monoclinic HfPtS3Se3Zr (Cm, #8) / PET-OMAD-S+D3(BJ) (machine-learned potential) / K0 50 GPa
tetragonal AgMoNiRh (P4mm, #99) / PET-OMat-S (machine-learned potential) / K0 182 GPa
tetragonal CdCu2O4 (I41/a, #88) / MACE-MPA-0 (machine-learned potential) / K0 117 GPa
rhombohedral AsHMgZn (R-3m, #166) / MACE-MPA-0 (machine-learned potential) / K0 56 GPa
tetragonal Al2Ir3Ta (P4/mmm, #123), P = 5 GPa / hybrid DFT (HSE06) / K0 299 GPa
tetragonal CCr2La2Si2 (I4/mmm, #139) / DFT (LDA) / K0 68 GPa
tetragonal Ag8Ge (I4/mmm, #139) / DFT (r2SCAN) / K0 100 GPa
La3TiO (Pm-3m) / SevenNet-0 (machine-learned potential) / K0 51 GPa